DFT results

With DFT-PBEsol, we obtain for MgCd4S4Se (R3m) (+1.6% (11-20) biaxial strain) a lowest optical phonon at the zone centre (negative if imaginary) of 28.93 cm⁻¹. With MACE-MPA-0 (machine-learned potential), we obtain for ordered HgS0.5Te0.5 (R3m) a lowest optical phonon at the zone centre (negative if imaginary) of 20.93 cm⁻¹. Calculations on CdAg2SiSSe3 (Cm) (-1% (001) biaxial strain) with hybrid DFT (HSE06) yield a lowest optical phonon at the zone centre (negative if imaginary) of 35.55 cm⁻¹. With DFT-PBEsol, we obtain for GaNiCr4S8 (F-43m) a lowest optical phonon at the zone centre (negative if imaginary) of 88.05 cm⁻¹. Calculations on HgSrSi (P6_3/mmc) with PET-OMat-S (machine-learned potential) yield a lowest optical phonon at the zone centre (negative if imaginary) of -25.74 cm⁻¹. With DFT-PBEsol, we obtain for KO (P-6m2) a lowest optical phonon at the zone centre (negative if imaginary) of 100.3 cm⁻¹. With DFT-PBEsol, we obtain for BAl6N6As (R3m) a lowest optical phonon at the zone centre (negative if imaginary) of 33.03 cm⁻¹. Calculations on MgV2S6 (C2/m) with DFT (r2SCAN) yield a lowest optical phonon at the zone centre (negative if imaginary) of 86.61 cm⁻¹.